{"compound": "ordered In0.25Ga0.25Al0.5N", "space_group": "P-42m", "method": "GW (G0W0@PBE)", "calculated energy gap [eV]": 3.07}